MnP-type platinum monosilicide, (010) surface plane, 3.6 Å film by PBEsol => average nearest-neighbor distance ⟨d_NN⟩ 2.420 Å, film thickness t from the outermost nuclear positions 2.620 Å, shortest interatomic distance d_min 2.420 Å
beta-carborundum, substitutional In impurity at the Si site, 1 in 27 by PBEsol => energy of substitution 4.47 eV
NaCl-type gadolinium monosulfide, (110) surface plane, 9.8 Å film by PBEsol (remark: not the ground state) => vacuum work function 2.86 eV
InScGa2O6 [R3] by PBE (remark: doubtful: it includes the strain energy of another functional's geometry) => formation energy from the elements -2.13 eV/atom
ZrHf3S4Se4 [#6], isolated sheet, 1 layer by rSCAN => calculated direct band gap 0.998 eV
dibismuth triselenide (Bi2Se3) [#62], (100) surface plane, 17.5 Å film by HSE06 => calculated direct band gap 1.591 eV; vs measured: bulk Bi2Se3 (tetradymite, R-3m): band gap 0.27 eV (298 K)
Ga5In3P6AsSb [#8] by B3LYP => calculated band-gap energy 0.96 eV
Zn2SrBaO2S2 [#38], (010) surface plane, 7.7 Å film by r²SCAN => γ_surf 0.79 J/m^2
AgAl3 [P4/mmm], Si substituting for Al (next to 4 Ag and 8 Al), under -1% of biaxial strain in the (001) plane, 8.33% Si by LDA => DOS within ~0.4 eV of E_F 0.356 states/eV per atom
Li8SrCaB4O12 [P2/m] by MACE-MPA-0+D3(BJ) (machine-learned potential) => shear modulus (VRH average) 33.37 GPa, E_VRH 88.01 GPa, ω_max(Γ) of the simulation cell 1305 cm^-1, mixing energy relative to Li4CaB2O6 and Li4SrB2O6 in the Pnnm structure 1.855 meV/atom, ν_VRH 0.319, aggregate compressional wave velocity V_P 6.956 km/s
AlZr2NbO8 [I-4] by mBJ => calculated band-gap energy 3.75 eV
aluminium arsenide (AlAs), (001)-oriented film, about 8 Å thick, with Sb for the outermost Al by PBE => average nearest-neighbor distance ⟨d_NN⟩ 2.608 Å, thickness t measured between outermost atomic centres 6.595 Å, d_NN between a substituted site and the rest of the film 2.774 Å
GaInSSe [#160], isolated sheet, 4 layers by PBE+D3(BJ) (remark: doubtful) => conduction band minimum below the vacuum level 4.04 eV
GeSiO4 [#65], substitutional N impurity at the O site (next to 1 Ge and 2 Si), under +1% of biaxial strain in the (001) plane ({001} on the underlying tetragonal axes), 12.5% N by PBEsol (remark: doubtful) => largest on-site spin moment 0.305 μB
orthorhombic yttrium nickelate perovskite by r2SCAN+rVV10 => largest on-site spin moment 0.961 μB; vs measured: YNiO3 (phase not stated): ordered moment 0.7 μB (for Ni, Ni4+ site, contracted octahedra, neutron diffraction)
beta-zirconium chloronitride, isolated sheet, 2 layers by LDA => m_e* 0.58 m_0
Pt3S2Se4 [#164], neutral vacant Se site (site 1 of 2), 36-atom cell, from the pure elements by PBE+D3(BJ) => formation energy E_f 1.87 eV
CrFeRh2 [Pmmm] by LDA (remark: doubtful) => net magnetic moment μ 0.50 μB per atom
dirhodium trioxide (Rh2O3) [#167], (0001) surface plane, 4.7 Å film by PBE => average nearest-neighbor distance ⟨d_NN⟩ 1.962 Å, film thickness t from the outermost nuclear positions 2.477 Å, shortest interatomic distance d_min 1.940 Å
4H-zinc monosulfide, substitutional Al impurity at the Zn site (site 2 of 2), under +1.6% of biaxial strain in the (0001) plane, 1 in 16 by PBEsol => energy of substitution 1.01 eV
SnSSe [P63mc], sheet, 2 layers by PBE+D3(BJ) (remark: doubtful) => conduction band minimum below the vacuum level 5.53 eV
hafnium(IV) selenide (HfSe2) [#14], (001) surface plane, 9.9 Å film by HSE06@PBE => conduction band minimum below the vacuum level 3.90 eV
Ta6C5Si [#12] by PBE => lattice parameter a 10.24 Å, cell parameter along the b axis 4.611 Å, unit-cell edge length c 6.516 Å, D_calc 13.36 g/cm³, average nearest-neighbor distance ⟨d_NN⟩ 2.225 Å, conventional unit-cell parameter β 108.5 °
Sn2STe [Cm] by HSE06 (remark: doubtful: the step to a band edge, which was taken from another method's bands, may not hold here) => calculated band-gap energy 0.00 eV